Calculated properties

ωB97X-D3(BJ) run on gaseous P(OMe)⁺, doublet, cation of: methoxophosphorus finished: zero point energy (ZPE) = 1.154 eV, lowest normal-mode frequency (harmonic) = 126 cm⁻¹, ω_max (harmonic) = 3235 cm⁻¹
ωB97X-D3(BJ) run on gaseous GeHF2⁻, singlet, anion of: difluorogermyl radical finished: zero point energy (ZPE) = 0.275 eV
ωB97X-D3(BJ) run on gaseous CF2Br2⁺, doublet, cation of: dibromodifluoromethane finished: zero point energy (ZPE) = 0.330 eV, lowest normal-mode frequency (harmonic) = 187 cm⁻¹, ω_max (harmonic) = 1345 cm⁻¹
ωB97X-D3(BJ) run on gaseous NiCp(OH), name: (cyclopentadienyl)(hydroxo)nickel finished: zero point energy (ZPE) = 2.647 eV
ωB97X-D3(BJ) run on gaseous Mo(NH2)⁺, quintet, cation of: amidomolybdenum finished: zero point energy (ZPE) = 0.662 eV
ωB97X-D3(BJ) run on gaseous CoCl2(NHMe2)⁺, quintet, cation of: dichloro(dimethylamine)cobalt finished: zero point energy (ZPE) = 2.689 eV
ωB97X-D3(BJ) run on gaseous SiCl2(SMe), name: dichloro(methanethiolato)silicon finished: zero point energy (ZPE) = 1.184 eV, lowest normal-mode frequency (harmonic) = 63 cm⁻¹, ω_max (harmonic) = 3186 cm⁻¹
ωB97X-D3(BJ) run on gaseous Bi(SH), name: (sulfanyl)bismuth finished: zero point energy (ZPE) = 0.232 eV